Relaxed structures from a DFT study of the reaction O-H* + Zr(NMe2)4 → O-Zr(NMe2)3* + HNMe2 (first ligand exchange) on hydroxylated hexagonal La2O3(0001), with 10.0 OH per nm²

They can include metastable forms and reference structures, such as a clean host or a free molecule. Learned potentials proposed many of the starting structures, and made any amorphous part.

A slab (C8H36La36N4O60Zr), relaxed in r2SCAN+rVV10 with the first 45 atoms held:
145
Lattice="11.7859 0 0 -5.893 10.2069 0 0 0 30" pbc="T T F"
O 1.963 1.134 6
O 5.891 1.134 6
O 9.82 1.134 6
O -0.001 4.536 6
O 3.927 4.536 6
O 7.856 4.536 6
O -1.966 7.938 6
O 1.963 7.938 6
O 5.891 7.938 6
La -0.001 2.267 6.603
La 3.928 2.267 6.603
La 7.856 2.267 6.603
La -1.965 5.67 6.603
La 1.963 5.67 6.603
La 5.892 5.67 6.603
La -3.93 9.072 6.603
La -0.001 9.072 6.603
La 3.928 9.072 6.603
O 3.926 0 8.106
O 7.855 0 8.106
O 11.784 0 8.106
O 1.962 3.402 8.106
O 5.891 3.402 8.106
O 9.82 3.402 8.106
O -0.002 6.805 8.106
O 3.926 6.805 8.106
O 7.855 6.805 8.106
La 1.96 1.131 9.585
La 5.888 1.131 9.585
La 9.817 1.131 9.585
La -0.005 4.533 9.585
La 3.924 4.533 9.585
La 7.853 4.533 9.585
La -1.969 7.936 9.585
La 1.96 7.936 9.585
La 5.888 7.936 9.585
O -0.004 2.265 10.241
O 3.924 2.265 10.241
O 7.853 2.265 10.241
O -1.968 5.668 10.241
O 1.96 5.668 10.241
O 5.889 5.668 10.241
O -3.933 9.07 10.241
O -0.004 9.07 10.241
O 3.924 9.07 10.241
O 5.89 7.92 11.943
O 5.874 1.064 12.041
O 1.904 1.165 12.045
O 9.872 1.187 12.025
O 3.962 4.551 12.099
O 7.781 4.557 12.073
O -1.916 7.895 12.102
O 1.926 7.922 12.106
O 0.029 4.547 12.364
La -0.008 9.075 12.647
La 3.887 2.222 12.72
La 7.867 2.235 12.684
La -2.061 5.639 12.717
La 5.883 5.768 12.715
La -3.979 9.076 12.742
La 4.001 9.117 12.726
La -0.013 2.186 12.844
La 2.079 5.684 12.77
O 5.972 9.919 14.078
O 5.855 2.832 14.219
O -4.059 7.049 14.217
O 4.024 7.252 14.217
O 9.294 3.263 14.333
O 8.093 0.324 14.435
O 3.693 0.159 14.455
O 2.551 3.156 14.507
H 5.861 3.704 14.697
O -1.623 5.916 15.048
O 0.088 8.678 15.001
O 1.78 5.819 15.155
O 5.819 5.201 15.285
O -0.049 2.285 15.442
La 5.953 0.791 15.651
La 5.858 7.717 15.677
La 8.089 4.764 15.757
La 1.938 1.212 15.864
La 9.614 1.437 15.926
La -1.971 8.024 15.912
La 2.12 8 15.931
La -0.011 4.595 15.954
La 3.699 4.581 15.999
O -4.154 9.154 16.552
O 4.37 9.415 16.63
O 7.366 2.556 16.658
O 3.88 6.76 17.181
O 3.861 2.375 17.269
O -1.947 3.731 17.304
O -3.63 6.599 17.313
O 0.076 6.884 17.283
O 1.692 10.041 17.33
O -1.417 10.024 17.397
H 4.101 1.433 17.5
H -4.081 9.031 17.505
H 4.124 9.172 17.53
H 7.495 2.392 17.598
O 1.758 4.155 17.748
H 5.884 3.773 18.018
H 3.994 6.206 17.982
H 1.675 5.039 18.136
H -0.003 6.957 18.239
H 1.394 10.03 18.243
H -0.173 2.557 18.275
H -2.082 3.822 18.251
H -3.628 6.51 18.269
H -1.017 9.837 18.251
H 11.205 0.829 18.365
H 6.201 5.466 18.436
N 1.47 1.289 18.645
C 0.064 1.626 18.785
C 5.738 4.529 18.794
H -4.925 9.467 19.044
H 5.92 1.79 19.092
N 4.331 4.706 19.081
Zr 2.921 2.958 19.244
H -3.199 9.89 19.267
C 1.671 0.049 19.379
H 0.006 4.375 19.569
H 6.322 4.212 19.68
H -0.241 1.739 19.842
H 4.731 6.661 19.835
H 5.748 0.284 20.027
C 5.607 1.385 20.057
C 4.211 5.728 20.117
N 4.242 1.737 20.346
H 3.164 5.975 20.305
H 1.468 0.156 20.457
C 0.413 4.49 20.575
N 1.692 3.831 20.697
H 6.31 1.752 20.822
H 0.494 5.572 20.79
H 4.657 5.408 21.075
H -0.327 4.088 21.285
H 3.893 0 21.51
C 3.828 1.099 21.579
H 2.794 1.347 21.828
C 2.199 4.004 22.047
H 3.212 3.609 22.144
H 2.237 5.069 22.328
H 4.458 1.406 22.429
H 1.563 3.498 22.79

A slab (C8H36La36N4O60Zr), relaxed in r2SCAN+rVV10 with the first 45 atoms held:
145
Lattice="11.7859 0 0 -5.893 10.2069 0 0 0 30" pbc="T T F"
O 1.963 1.134 6
O 5.891 1.134 6
O 9.82 1.134 6
O -0.001 4.536 6
O 3.927 4.536 6
O 7.856 4.536 6
O -1.966 7.938 6
O 1.963 7.938 6
O 5.891 7.938 6
La -0.001 2.267 6.603
La 3.928 2.267 6.603
La 7.856 2.267 6.603
La -1.965 5.67 6.603
La 1.963 5.67 6.603
La 5.892 5.67 6.603
La -3.93 9.072 6.603
La -0.001 9.072 6.603
La 3.928 9.072 6.603
O 3.926 0 8.106
O 7.855 0 8.106
O 11.784 0 8.106
O 1.962 3.402 8.106
O 5.891 3.402 8.106
O 9.82 3.402 8.106
O -0.002 6.805 8.106
O 3.926 6.805 8.106
O 7.855 6.805 8.106
La 1.96 1.131 9.585
La 5.888 1.131 9.585
La 9.817 1.131 9.585
La -0.005 4.533 9.585
La 3.924 4.533 9.585
La 7.853 4.533 9.585
La -1.969 7.936 9.585
La 1.96 7.936 9.585
La 5.888 7.936 9.585
O -0.004 2.265 10.241
O 3.924 2.265 10.241
O 7.853 2.265 10.241
O -1.968 5.668 10.241
O 1.96 5.668 10.241
O 5.889 5.668 10.241
O -3.933 9.07 10.241
O -0.004 9.07 10.241
O 3.924 9.07 10.241
O 5.887 7.921 11.949
O 5.881 1.062 12.04
O 1.896 1.16 12.037
O 9.877 1.178 12.033
O 3.964 4.556 12.111
O 7.787 4.561 12.08
O -1.912 7.899 12.102
O 1.928 7.925 12.106
O 0.013 4.543 12.324
La 3.882 2.214 12.706
La 7.874 2.235 12.687
La -2.056 5.645 12.722
La 2.054 5.678 12.739
La 5.887 5.77 12.713
La -3.977 9.078 12.747
La -0.006 9.077 12.652
La 4 9.112 12.739
La -0.007 2.194 12.848
O 5.964 9.893 14.103
O 5.837 2.833 14.213
O -4.038 7.086 14.246
O 9.317 3.269 14.328
O 4.024 7.228 14.263
O 3.673 0.188 14.438
O 8.1 0.322 14.425
O 2.478 3.164 14.434
H 5.887 3.704 14.689
O 0.071 8.703 15.021
O 1.73 5.848 15.102
O -1.613 5.929 15.059
O 5.857 5.217 15.246
O -0.04 2.265 15.466
La 5.957 0.801 15.661
La 5.874 7.733 15.694
La 3.687 4.633 15.846
La 8.107 4.774 15.762
La 1.967 1.229 15.863
La 9.618 1.428 15.93
La -1.966 8.031 15.949
La -0.008 4.584 15.964
La 2.105 7.999 15.95
O 7.383 2.56 16.633
O -4.157 9.185 16.586
O 4.357 9.4 16.666
O 3.877 2.47 17.177
O 3.831 6.685 17.236
O -1.944 3.724 17.305
O -3.624 6.617 17.319
O 0.09 6.871 17.282
O 1.692 10.036 17.321
H 4.146 1.535 17.397
O -1.445 10.113 17.398
H -4.078 9.055 17.537
H 7.486 2.435 17.583
O 1.891 4.191 17.645
H 4.091 9.205 17.572
H 5.776 3.988 17.732
H 1.685 5.036 18.069
H 3.925 6.238 18.096
H -0.53 1.089 18.236
H 0.031 6.98 18.236
H 1.236 10.035 18.168
H -2.048 3.793 18.257
H 6.031 5.651 18.305
H -3.658 6.481 18.269
H -1.484 10.164 18.363
H -0.004 2.776 18.476
C 5.79 4.621 18.623
N 1.487 1.336 18.852
C 0.1 1.761 18.855
H 5.939 2.007 19.005
H -5.09 9.532 18.96
Zr 3.014 2.969 19.201
H 6.656 4.287 19.232
C 1.519 0.015 19.446
N 4.549 4.547 19.351
H -3.373 9.787 19.405
H 1.979 5.919 19.813
H -0.347 1.732 19.863
H 6.118 0.529 19.973
C 5.689 1.55 19.966
N 4.259 1.529 20.171
H 0.308 5.429 20.206
H 4.884 6.423 20.312
H 1.21 0.022 20.506
C 1.367 5.342 20.516
C 4.702 5.358 20.549
N 1.799 3.969 20.585
H 6.223 2.113 20.749
H 5.569 5.027 21.146
H 3.822 5.291 21.185
H -1.615 9.937 21.309
C 3.967 0.788 21.38
H 1.449 5.852 21.489
H 2.902 0.797 21.608
H 1.334 2.21 21.636
H 0.023 3.394 21.591
C 1.117 3.281 21.658
H 4.493 1.212 22.251
H 1.419 3.66 22.647

A slab (C8H36La36N4O60Zr), relaxed in r2SCAN+rVV10 with the first 45 atoms held:
145
Lattice="11.7859 0 0 -5.893 10.2069 0 0 0 30" pbc="T T F"
O 1.963 1.134 6
O 5.891 1.134 6
O 9.82 1.134 6
O -0.001 4.536 6
O 3.927 4.536 6
O 7.856 4.536 6
O -1.966 7.938 6
O 1.963 7.938 6
O 5.891 7.938 6
La -0.001 2.267 6.603
La 3.928 2.267 6.603
La 7.856 2.267 6.603
La -1.965 5.67 6.603
La 1.963 5.67 6.603
La 5.892 5.67 6.603
La -3.93 9.072 6.603
La -0.001 9.072 6.603
La 3.928 9.072 6.603
O 3.926 0 8.106
O 7.855 0 8.106
O 11.784 0 8.106
O 1.962 3.402 8.106
O 5.891 3.402 8.106
O 9.82 3.402 8.106
O -0.002 6.805 8.106
O 3.926 6.805 8.106
O 7.855 6.805 8.106
La 1.96 1.131 9.585
La 5.888 1.131 9.585
La 9.817 1.131 9.585
La -0.005 4.533 9.585
La 3.924 4.533 9.585
La 7.853 4.533 9.585
La -1.969 7.936 9.585
La 1.96 7.936 9.585
La 5.888 7.936 9.585
O -0.004 2.265 10.241
O 3.924 2.265 10.241
O 7.853 2.265 10.241
O -1.968 5.668 10.241
O 1.96 5.668 10.241
O 5.889 5.668 10.241
O -3.933 9.07 10.241
O -0.004 9.07 10.241
O 3.924 9.07 10.241
O 5.887 7.921 11.948
O 5.88 1.062 12.04
O 1.896 1.16 12.037
O 9.877 1.178 12.032
O 3.963 4.556 12.111
O 7.786 4.561 12.079
O -1.913 7.899 12.102
O 1.928 7.926 12.105
O 0.014 4.543 12.325
La 3.882 2.215 12.707
La 7.875 2.235 12.687
La -2.056 5.644 12.72
La 2.054 5.679 12.738
La 5.887 5.769 12.713
La -3.977 9.078 12.747
La -0.007 9.077 12.65
La 4.001 9.112 12.739
La -0.007 2.193 12.848
O 5.964 9.894 14.101
O 5.835 2.834 14.214
O -4.036 7.086 14.247
O 9.318 3.269 14.327
O 4.026 7.229 14.26
O 3.675 0.186 14.439
O 8.1 0.325 14.427
O 2.478 3.162 14.437
H 5.887 3.705 14.689
O 0.074 8.704 15.02
O 1.735 5.846 15.103
O -1.609 5.928 15.054
O 5.858 5.218 15.247
O -0.04 2.262 15.467
La 5.958 0.801 15.661
La 5.872 7.732 15.694
La 8.11 4.776 15.761
La 1.968 1.227 15.868
La 9.618 1.428 15.932
La 3.689 4.631 15.85
La -1.966 8.03 15.942
La -0.006 4.582 15.958
La 2.106 7.998 15.952
O 7.383 2.561 16.633
O -4.158 9.182 16.587
O 4.356 9.399 16.665
O 3.875 2.47 17.184
O 3.838 6.687 17.232
O -1.942 3.726 17.304
O -3.612 6.615 17.32
O 0.092 6.871 17.279
O 1.692 10.037 17.323
H 4.143 1.535 17.406
O -1.448 10.111 17.393
H -4.075 9.05 17.537
H 7.483 2.439 17.584
O 1.888 4.193 17.643
H 4.092 9.199 17.57
H 5.776 3.989 17.729
H 1.681 5.041 18.061
H 3.93 6.233 18.09
H -0.528 1.078 18.232
H 0.029 6.975 18.233
H 1.246 10.037 18.175
H -2.043 3.799 18.256
H 6.041 5.652 18.301
H -3.634 6.475 18.271
H -1.463 10.134 18.359
H -0.011 2.769 18.464
C 5.789 4.624 18.619
N 1.486 1.339 18.849
C 0.097 1.757 18.848
H 5.928 2.011 19.02
H -5.078 9.532 18.966
Zr 3.006 2.979 19.205
H 6.647 4.283 19.235
N 4.541 4.562 19.337
C 1.526 0.022 19.45
H -3.362 9.799 19.409
H 1.957 5.931 19.797
H -0.351 1.73 19.857
H 6.085 0.519 19.971
C 5.676 1.549 19.978
N 4.249 1.554 20.196
H 0.284 5.43 20.171
H 4.907 6.427 20.306
H 1.219 0.03 20.51
C 1.341 5.352 20.495
C 4.694 5.367 20.539
N 1.782 3.983 20.578
H 6.228 2.091 20.764
H 5.541 5.013 21.151
H 3.802 5.323 21.16
H -1.655 9.957 21.324
C 3.951 0.814 21.402
H 1.406 5.868 21.466
H 2.888 0.845 21.639
H 1.316 2.228 21.636
H 0.005 3.41 21.583
C 1.099 3.299 21.653
H 4.493 1.222 22.271
H 1.398 3.683 22.641

A slab (C8H36La36N4O60Zr), relaxed in r2SCAN+rVV10 with the first 45 atoms held:
145
Lattice="11.7859 0 0 -5.893 10.2069 0 0 0 30" pbc="T T F"
O 1.963 1.134 6
O 5.892 1.134 6
O 9.82 1.134 6
O -0.001 4.536 6
O 3.927 4.536 6
O 7.856 4.536 6
O -1.966 7.938 6
O 1.963 7.938 6
O 5.892 7.938 6
La -0.001 2.267 6.603
La 3.928 2.267 6.603
La 7.856 2.267 6.603
La -1.965 5.67 6.603
La 1.963 5.67 6.603
La 5.892 5.67 6.603
La -3.93 9.072 6.603
La -0.001 9.072 6.603
La 3.928 9.072 6.603
O 3.926 0 8.106
O 7.855 0 8.106
O 11.784 0 8.106
O 1.962 3.402 8.106
O 5.891 3.402 8.106
O 9.82 3.402 8.106
O -0.002 6.805 8.106
O 3.926 6.805 8.106
O 7.855 6.805 8.106
La 1.96 1.131 9.585
La 5.888 1.131 9.585
La 9.817 1.131 9.585
La -0.005 4.533 9.585
La 3.924 4.533 9.585
La 7.853 4.533 9.585
La -1.969 7.936 9.585
La 1.96 7.936 9.585
La 5.888 7.936 9.585
O -0.004 2.265 10.241
O 3.924 2.265 10.241
O 7.853 2.265 10.241
O -1.968 5.668 10.241
O 1.96 5.668 10.241
O 5.889 5.668 10.241
O -3.933 9.07 10.241
O -0.004 9.07 10.241
O 3.924 9.07 10.241
O 5.885 1.047 12.011
O 1.894 1.169 12.03
O 9.884 1.17 12.049
O 5.885 7.931 11.959
O 3.982 4.569 12.093
O 7.79 4.575 12.083
O -1.92 7.885 12.136
O 1.929 7.904 12.135
O -0.005 4.561 12.247
La 3.911 2.216 12.671
La 7.855 2.223 12.676
La 2.046 5.641 12.748
La 5.885 5.779 12.729
La -3.978 9.093 12.744
La -0.003 9.075 12.668
La 3.986 9.098 12.748
La 0.002 2.243 12.795
La -2.058 5.629 12.759
O 5.873 2.794 14.202
O 5.943 9.895 14.188
O 2.511 3.208 14.313
O 9.213 3.251 14.328
O -4.04 7.207 14.321
O 4.049 7.188 14.28
O 3.627 0.187 14.394
O 8.1 0.253 14.415
H 5.89 3.666 14.676
O 0.006 8.705 15.029
O -1.69 5.841 15.147
O 1.7 5.827 15.132
O -0.03 2.382 15.343
O 5.89 5.187 15.251
La 5.913 0.818 15.744
La 2 1.347 15.737
La 5.879 7.802 15.727
La 9.714 1.402 15.786
La 3.691 4.641 15.822
La 8.079 4.659 15.861
La -2.054 8.012 15.898
La 2.061 7.988 15.921
La -0.001 4.647 16.207
O 4.122 9.333 16.608
O 4.22 2.345 16.666
O 7.535 2.363 16.748
O -4.226 9.419 16.874
O 3.875 6.576 17.265
O 7.914 6.667 17.303
O 0.064 6.9 17.3
O 1.875 3.548 17.392
O -1.885 3.653 17.407
O -1.286 9.736 17.474
H 4.114 2.342 17.622
H 4.016 9.301 17.588
H 7.604 2.173 17.712
H -4.136 8.946 17.707
O 1.401 9.721 17.704
H 0.473 9.445 17.869
H -1.971 10.09 18.045
H -0.263 0.492 18.232
H 3.904 6.735 18.212
H 0.123 7.278 18.186
H 9.546 3.547 18.293
H 2.003 3.552 18.344
H 7.962 6.556 18.258
H 10.147 1.504 18.731
C 10.806 0.688 19.048
H 5.5 1.29 18.982
H 5.803 3.035 19.06
H 5.697 8.29 19.094
N 4.146 9.71 19.387
N 7.424 1.797 19.641
C 6.003 2.071 19.563
H -1.252 7.815 19.841
H -0.392 1.069 19.899
C 5.01 8.661 19.877
Zr 2.094 9.953 19.85
H 7.982 3.81 19.97
H 0.845 6.287 20.131
H 4.427 7.808 20.236
N 0.751 8.404 20.248
H -1.023 9.522 20.226
C 8.082 2.812 20.436
H 9.15 2.602 20.542
C -0.67 8.515 20.467
H 5.526 2.124 20.557
H 2.359 7.093 20.553
C 1.273 7.135 20.692
H 5.634 9 20.718
H 7.667 2.892 21.453
H -0.942 8.307 21.516
H 10.337 0.726 21.685
H 1.079 6.954 21.763
N 2.539 10.065 21.919
C 9.631 0.449 22.47
H 0.735 9.259 22.631
C 1.651 9.714 23.006
H 9.417 1.357 23.058
H 4.257 9.961 23.152
H 7.262 0.387 23.608
H 2.123 9.001 23.703

A slab (C6H29La36N3O60Zr), relaxed in r2SCAN+rVV10 with the first 45 atoms held:
135
Lattice="11.7859 0 0 -5.893 10.2069 0 0 0 30" pbc="T T F"
O 1.963 1.134 6
O 5.891 1.134 6
O 9.82 1.134 6
O -0.001 4.536 6
O 3.927 4.536 6
O 7.856 4.536 6
O -1.966 7.938 6
O 1.963 7.938 6
O 5.891 7.938 6
La -0.001 2.267 6.603
La 3.928 2.267 6.603
La 7.856 2.267 6.603
La -1.965 5.67 6.603
La 1.963 5.67 6.603
La 5.892 5.67 6.603
La -3.93 9.072 6.603
La -0.001 9.072 6.603
La 3.928 9.072 6.603
O 3.926 0 8.106
O 7.855 0 8.106
O 11.784 0 8.106
O 1.962 3.402 8.106
O 5.891 3.402 8.106
O 9.82 3.402 8.106
O -0.002 6.805 8.106
O 3.926 6.805 8.106
O 7.855 6.805 8.106
La 1.96 1.131 9.585
La 5.888 1.131 9.585
La 9.817 1.131 9.585
La -0.005 4.533 9.585
La 3.924 4.533 9.585
La 7.853 4.533 9.585
La -1.969 7.936 9.585
La 1.96 7.936 9.585
La 5.888 7.936 9.585
O -0.004 2.265 10.241
O 3.924 2.265 10.241
O 7.853 2.265 10.241
O -1.968 5.668 10.241
O 1.96 5.668 10.241
O 5.889 5.668 10.241
O -3.933 9.07 10.241
O -0.004 9.07 10.241
O 3.924 9.07 10.241
O 5.874 1.039 12.013
O 1.898 1.172 12.044
O 9.885 1.187 12.029
O 5.898 7.938 11.95
O 3.976 4.562 12.095
O 7.781 4.57 12.09
O -1.924 7.882 12.126
O 1.935 7.893 12.14
O -0.003 4.567 12.273
La 3.914 2.219 12.683
La 7.848 2.213 12.679
La 5.878 5.79 12.736
La -3.975 9.091 12.747
La -0.001 9.061 12.667
La 3.998 9.117 12.726
La -0.009 2.244 12.797
La -2.069 5.634 12.754
La 2.052 5.635 12.765
O 5.872 2.737 14.221
O 5.977 9.905 14.216
O 2.518 3.203 14.344
O 9.186 3.229 14.337
O -4.049 7.177 14.306
O 4.065 7.258 14.256
O 8.167 0.179 14.373
O 3.6 0.123 14.454
H 5.862 3.617 14.674
O -0.005 8.61 15.001
O -1.709 5.838 15.146
O 5.838 5.169 15.22
O 1.709 5.819 15.175
O -0.086 2.393 15.329
La 1.937 1.328 15.729
La 5.887 0.739 15.788
La 9.656 1.395 15.833
La 8.04 4.666 15.826
La 5.89 7.798 15.759
La 2.167 8.038 15.796
La 3.682 4.596 15.912
La -2.085 8.006 15.889
La -0.022 4.632 16.157
O 7.446 2.422 16.721
O 4.176 2.247 16.755
O 4.348 9.449 16.808
O -4.116 9.417 16.904
O 3.952 6.636 17.156
O 7.846 6.627 17.244
O 1.456 9.755 17.284
O 1.808 3.544 17.389
O -1.905 3.629 17.394
O -0.12 7.023 17.466
H 4.14 2.206 17.716
H 7.499 2.235 17.666
H 3.992 9.241 17.679
O -1.221 9.664 17.657
H -4.23 9.075 17.796
H 3.512 6.948 17.97
H -1.984 10.016 18.121
H 7.868 6.613 18.205
H 1.964 3.489 18.335
H 9.616 3.526 18.312
H -0.51 6.742 18.311
Zr 0.536 8.937 18.866
H 8.489 1.04 19.058
H -2.772 8.162 19.067
H 1.239 5.78 19.29
N 2.23 7.629 19.369
H 2.984 5.648 19.562
H 7.533 2.373 19.772
C 2.086 6.251 19.794
H 3.483 9.278 19.779
C 7.877 1.328 19.919
H 4.3 7.706 19.879
N 6.773 0.415 20.085
C -2.403 7.864 20.052
N -0.986 8.067 20.132
C 3.347 8.234 20.075
H -2.698 6.807 20.212
H 8.539 1.353 20.801
H -2.959 8.447 20.809
H 1.929 6.159 20.882
H 5.592 1.864 21.076
C 5.96 0.832 21.208
H 3.21 8.231 21.17
H 5.095 0.177 21.316
C -0.505 7.699 21.449
H 0.562 7.929 21.552
H -0.633 6.625 21.662
H 6.52 0.82 22.157
H -1.031 8.247 22.249

A slab (C6H29La36N3O60Zr), relaxed in r2SCAN+rVV10 with the first 45 atoms held:
135
Lattice="11.7859 0 0 -5.893 10.2069 0 0 0 30" pbc="T T F"
O 1.963 1.134 6
O 5.891 1.134 6
O 9.82 1.134 6
O -0.001 4.536 6
O 3.927 4.536 6
O 7.856 4.536 6
O -1.966 7.938 6
O 1.963 7.938 6
O 5.891 7.938 6
La -0.001 2.267 6.603
La 3.928 2.267 6.603
La 7.856 2.267 6.603
La -1.965 5.67 6.603
La 1.963 5.67 6.603
La 5.892 5.67 6.603
La -3.93 9.072 6.603
La -0.001 9.072 6.603
La 3.928 9.072 6.603
O 3.926 0 8.106
O 7.855 0 8.106
O 11.784 0 8.106
O 1.962 3.402 8.106
O 5.891 3.402 8.106
O 9.82 3.402 8.106
O -0.002 6.805 8.106
O 3.926 6.805 8.106
O 7.855 6.805 8.106
La 1.96 1.131 9.585
La 5.888 1.131 9.585
La 9.817 1.131 9.585
La -0.005 4.533 9.585
La 3.924 4.533 9.585
La 7.853 4.533 9.585
La -1.969 7.936 9.585
La 1.96 7.936 9.585
La 5.888 7.936 9.585
O -0.004 2.265 10.241
O 3.924 2.265 10.241
O 7.853 2.265 10.241
O -1.968 5.668 10.241
O 1.96 5.668 10.241
O 5.889 5.668 10.241
O -3.933 9.07 10.241
O -0.004 9.07 10.241
O 3.924 9.07 10.241
O 5.898 7.936 11.948
O 5.879 1.04 12.013
O 1.897 1.173 12.042
O 9.882 1.186 12.033
O 3.979 4.566 12.096
O 7.779 4.565 12.088
O -1.929 7.884 12.13
O 1.937 7.894 12.142
O -0.001 4.568 12.28
La 3.917 2.22 12.685
La 7.846 2.216 12.682
La -2.073 5.631 12.749
La 5.879 5.791 12.744
La -3.98 9.094 12.741
La -0.002 9.06 12.667
La 4 9.114 12.726
La -0.005 2.245 12.788
La 2.056 5.637 12.773
O 5.874 2.741 14.22
O 5.964 9.89 14.224
O 2.519 3.219 14.34
O 9.178 3.225 14.35
O -4.058 7.188 14.308
O 4.08 7.252 14.256
O 3.603 0.133 14.431
O 8.175 0.162 14.401
H 5.87 3.614 14.684
O -0.006 8.589 14.992
O -1.72 5.823 15.123
O 5.853 5.174 15.241
O 1.714 5.84 15.185
O -0.072 2.384 15.304
La 1.957 1.337 15.731
La 5.891 0.727 15.8
La 9.68 1.399 15.827
La 5.89 7.809 15.768
La -2.105 8.002 15.844
La 2.18 8.063 15.796
La 3.689 4.605 15.914
La 8.046 4.663 15.855
La -0.017 4.623 16.119
O 4.2 2.275 16.743
O 7.473 2.397 16.731
O 4.312 9.447 16.82
O -4.14 9.425 16.904
O 3.948 6.641 17.165
O 7.906 6.644 17.267
O 1.353 9.666 17.331
O 1.799 3.51 17.356
O -1.882 3.637 17.395
O -0.275 6.934 17.512
O -1.287 9.697 17.57
H 4.159 2.168 17.7
H 7.507 2.249 17.683
H 3.996 9.241 17.708
H -4.193 9.067 17.796
H 3.482 6.91 17.978
H -2.127 9.915 17.983
H -0.873 6.578 18.184
H -3.859 6.683 18.228
H 1.964 3.46 18.301
H 9.683 3.539 18.325
Zr 0.362 8.783 18.847
H 8.212 0.968 18.97
H 1.17 5.579 19.136
N 2.045 7.47 19.355
H 2.901 5.529 19.505
C 1.958 6.07 19.711
H -3.422 8.491 19.714
H 3.261 9.132 19.812
C 7.703 1.172 19.916
H 7.282 2.198 19.883
H 4.096 7.567 19.929
H -2.336 6.236 19.991
N -1.345 8.127 20.039
H -2.412 9.934 20.01
C 3.134 8.085 20.1
N 6.693 0.172 20.164
C -2.541 8.88 20.278
H -0.604 6.191 20.391
C -1.517 6.78 20.517
H 8.47 1.191 20.71
H 1.748 5.915 20.784
H 2.964 8.075 21.19
H -2.849 8.863 21.337
C 6.139 0.375 21.488
H 5.648 1.359 21.581
H -1.777 6.739 21.588
H -0.485 9.807 21.715
H 6.922 0.343 22.263

A slab (C6H29La36N3O60Zr), relaxed in r2SCAN+rVV10 with the first 45 atoms held:
135
Lattice="11.7859 0 0 -5.893 10.2069 0 0 0 30" pbc="T T F"
O 1.963 1.134 6
O 5.891 1.134 6
O 9.82 1.134 6
O -0.001 4.536 6
O 3.927 4.536 6
O 7.856 4.536 6
O -1.966 7.938 6
O 1.963 7.938 6
O 5.891 7.938 6
La -0.001 2.267 6.603
La 3.928 2.267 6.603
La 7.856 2.267 6.603
La -1.965 5.67 6.603
La 1.963 5.67 6.603
La 5.892 5.67 6.603
La -3.93 9.072 6.603
La -0.001 9.072 6.603
La 3.928 9.072 6.603
O 3.926 0 8.106
O 7.855 0 8.106
O 11.784 0 8.106
O 1.962 3.402 8.106
O 5.891 3.402 8.106
O 9.82 3.402 8.106
O -0.002 6.805 8.106
O 3.926 6.805 8.106
O 7.855 6.805 8.106
La 1.96 1.131 9.585
La 5.888 1.131 9.585
La 9.817 1.131 9.585
La -0.005 4.533 9.585
La 3.924 4.533 9.585
La 7.853 4.533 9.585
La -1.969 7.936 9.585
La 1.96 7.936 9.585
La 5.888 7.936 9.585
O -0.004 2.265 10.241
O 3.924 2.265 10.241
O 7.853 2.265 10.241
O -1.968 5.668 10.241
O 1.96 5.668 10.241
O 5.889 5.668 10.241
O -3.933 9.07 10.241
O -0.004 9.07 10.241
O 3.924 9.07 10.241
O 5.875 1.047 12.023
O 1.889 1.158 12.045
O 9.892 1.181 12.045
O 5.887 7.929 11.968
O 3.966 4.576 12.104
O 7.78 4.582 12.076
O -1.916 7.879 12.125
O 1.945 7.901 12.124
O 0.006 4.559 12.263
La 0.006 9.064 12.647
La 3.899 2.223 12.675
La 7.855 2.229 12.677
La -2.059 5.626 12.746
La 5.883 5.775 12.735
La -0.004 2.246 12.808
La 2.044 5.649 12.775
La -3.965 9.077 12.751
La 3.987 9.114 12.751
O 5.852 2.823 14.171
O 6.019 9.851 14.24
O 9.172 3.267 14.34
O -4.028 7.149 14.323
O 4.033 7.322 14.343
O 3.648 0.147 14.428
O 8.118 0.281 14.387
O 2.511 3.173 14.354
H 5.87 3.682 14.667
O 0.047 8.661 14.983
O -1.655 5.845 15.112
O 5.832 5.212 15.248
O 1.758 5.795 15.165
O -0.108 2.349 15.337
La 5.878 0.794 15.659
La 1.929 1.308 15.739
La 5.888 7.834 15.735
La 8.055 4.741 15.814
La 9.603 1.437 15.863
La 3.689 4.555 15.922
La -1.991 7.984 15.895
La 2.084 7.999 15.947
La 0.001 4.63 16.192
O 7.369 2.517 16.675
O 4.167 2.221 16.752
O 4.293 9.436 16.781
O -4.058 9.414 16.927
O 0.043 6.894 17.245
O 3.871 6.612 17.275
O -3.841 6.687 17.325
O 1.796 3.517 17.381
O -1.952 3.644 17.378
O 1.464 9.948 17.398
H 7.431 2.376 17.626
O -1.249 9.668 17.633
H 4.456 2.077 17.675
H -4.072 8.821 17.686
H 4.029 9.282 17.694
H -2.098 10.09 17.809
H 3.862 6.655 18.236
H 0.044 7.251 18.153
H 2.122 3.287 18.254
H 9.675 3.551 18.321
H -3.733 6.527 18.267
H 9.459 0.843 18.807
Zr 0.447 9.961 19.053
H 5.357 3.656 19.327
N 5.225 1.543 19.544
H 3.204 2.234 19.529
H 6.885 2.821 19.685
H -2.053 8.167 19.697
H 3.411 0.499 19.806
H -1.404 6.522 19.776
C 9.288 0.889 19.886
C 5.811 2.817 19.893
N 0.028 8.08 19.95
C 3.859 1.479 20.007
H 1.067 6.236 20.126
N 8 0.348 20.209
H 9.392 1.947 20.198
C -1.296 7.544 20.183
H 10.117 0.349 20.376
H 2.03 7.697 20.439
C 1.041 7.248 20.567
H 5.687 3.059 20.961
H 3.777 1.654 21.092
H -1.539 7.49 21.256
C 7.748 0.436 21.632
H 0.871 7.124 21.648
H 6.758 0.036 21.878
H 7.784 1.476 21.998
H 2.591 10.069 22.219
